DFT results

We ran PET-OMAD-S (machine-learned potential) on Zn substituting for Al in ZrRuAl (P31m) (1 in 9) and found that its ΔE_sub is 0.68 eV.
When Ra replacing La (6-fold site) in monoclinic La3AgO6 (P2/m, monoclinic) (1 in 12) is calculated with HSE06 (remark: doubtful: it includes the strain energy of another functional's geometry), the ΔE_sub is 5.97 eV.
We ran r2SCAN on Nb replacing W in tetragonal HfW4O12 (I4/mmm, tetragonal) (1 in 16) and found that its ΔE_sub is -2.44 eV.
When Ag replacing Au (5-fold site) in orthorhombic Sr2Au3Zn4Al (C222, orthorhombic) (1 in 9) is calculated with PBEsol, the ΔE_sub is 0.88 eV.
When Au replacing Ni in tetragonal PdNiGe (P4/nmm, tetragonal) (1 in 8) is calculated with vdW-DF (remark: doubtful: it includes the strain energy of another functional's geometry), the ΔE_sub is 1.45 eV.
We ran BEEF-vdW on Si replacing Ge in orthorhombic CoNiGe4 (Fmmm, orthorhombic) (1 in 16) (remark: doubtful: it includes the strain energy of another functional's geometry) and found that its ΔE_sub is -0.19 eV.
We ran HSE06 on Mg replacing Mn in tetragonal manganese mononitride (1 in 16) and found that its ΔE_sub is -0.97 eV.
We ran PBEsol on Hf substituting for Ni in B20 NiSi (P213) (1 in 16) and found that its ΔE_sub is 0.76 eV.
We ran PBEsol on Hg replacing Zn in orthorhombic CZTS (Cu2ZnSnS4) (Pmn2_1, orthorhombic) (1 in 4) and found that its ΔE_sub is 1.28 eV.
We ran PBEsol on Al replacing Ni in tetragonal Hf4NiSi (P4/mcc, tetragonal) (1 in 4) and found that its ΔE_sub is 0.45 eV.
We ran SevenNet-l3i5 (machine-learned potential) on Cd replacing Sn in rhombohedral SnSb2Te4 (R-3m, rhombohedral) (1 in 4) (remark: doubtful: it includes the strain energy of another functional's geometry) and found that its ΔE_sub is -0.14 eV.
When B replacing Zn in rhombohedral IGZO (InGaZnO4) (R3m, rhombohedral) (1 in 4) is calculated with r2SCAN, the ΔE_sub is 0.26 eV.
When As replacing Se (site 2 of 4) in monoclinic Ta3RuSe8 (Cm, monoclinic) (1 in 16) is calculated with HSE06 (remark: doubtful: it includes the strain energy of another functional's geometry), the ΔE_sub is 1.67 eV.
We ran r2SCAN on W replacing Hf in ferroelectric orthorhombic hafnium oxide (1 in 8) (remark: doubtful) and found that its ΔE_sub is 6.28 eV.
We ran HSE06 on Sc replacing Ti in tetragonal Mg2TiPd9 (P4/mmm, tetragonal) (1 in 4) and found that its ΔE_sub is -0.78 eV.
When Zn replacing In in monoclinic InGa2AlP4 (Pm, monoclinic) (1 in 4) is calculated with r2SCAN+SOC, the ΔE_sub is 0.60 eV.
When Zn replacing Ga in orthorhombic ZrAuGa (Pnma, orthorhombic) (1 in 8) is calculated with BEEF-vdW (remark: doubtful: it includes the strain energy of another functional's geometry), the ΔE_sub is 1.23 eV.
We ran r2SCAN+D3(BJ)-ATM on Li replacing Pd (site 5 of 7) in orthorhombic Pd13Ag3 (Amm2, orthorhombic) (1 in 26) (remark: doubtful: it includes the strain energy of another functional's geometry) and found that its ΔE_sub is -0.97 eV.
When Co replacing Pt (next to 8 Al, 1 Cu, 4 Ni and 1 Pt) in monoclinic Pt2Ni3CuAl6 (Cm, monoclinic) (1 in 6) is calculated with r2SCAN, the ΔE_sub is 1.12 eV.
When Ba replacing Cs in tetragonal CsZn4P3 (P4/mmm, tetragonal) (1 in 4) is calculated with vdW-DF3-opt1 (remark: doubtful: it includes the strain energy of another functional's geometry), the ΔE_sub is -0.82 eV.
When Nb replacing Ta in cubic TaCoSi (F-43m, cubic) (1 in 8) is calculated with r2SCAN, the ΔE_sub is -0.05 eV.
When Si substituting for Bi (site 2 of 3) in La2RhBi4 (P-4m2) (1 in 16) is calculated with rev-vdW-DF2, the ΔE_sub is 1.30 eV.
When Pb replacing Al (site 1 of 5) in monoclinic In2Al5As6Sb (Cm, monoclinic) (1 in 10) is calculated with r2SCAN-L (remark: doubtful: it includes the strain energy of another functional's geometry), the ΔE_sub is 1.79 eV.
When Sn replacing Bi (site 2 of 2) in rhombohedral Sr3BiO6 (R-3, rhombohedral) (1 in 4) is calculated with r2SCAN, the ΔE_sub is -0.34 eV.
When Zn replacing In in orthorhombic InSn2Br5 (Fmmm, orthorhombic) (1 in 4) is calculated with HSE06 (remark: doubtful: it includes the strain energy of another functional's geometry), the ΔE_sub is 1.87 eV.
When Sb replacing P in WZ indium phosphide (1 in 18) is calculated with r2SCAN, the ΔE_sub is 0.63 eV.
We ran r2SCAN on Hf replacing Ti in trigonal TiNbAlC (P-3m1, trigonal) (1 in 8) (remark: doubtful) and found that its ΔE_sub is 0.14 eV.
We ran PET-MAD-S 1.6 (machine-learned potential) on Hg substituting for Al (8-fold site) in Ca3Ag2Al9 (C2/m) (1 in 18) and found that its ΔE_sub is -0.17 eV.
We ran vdW-DF2 on Sc replacing Hf in tetragonal HfTiNiSi2 (I-4m2, tetragonal) (1 in 5) and found that its ΔE_sub is -0.67 eV.
We ran r2SCAN+SOC on Ag replacing Pd in B2 PdCu (Pm-3m, cubic) (1 in 16) and found that its ΔE_sub is 0.14 eV.
When W replacing Ca in orthorhombic SrCaGaSi (Amm2, orthorhombic) (1 in 7) is calculated with PET-OMAD-S (machine-learned potential), the ΔE_sub is 3.77 eV.
When Ge replacing Al in hexagonal BeLa3AlS7 (P6_3, hexagonal) (1 in 4) is calculated with r2SCAN, the ΔE_sub is 3.11 eV.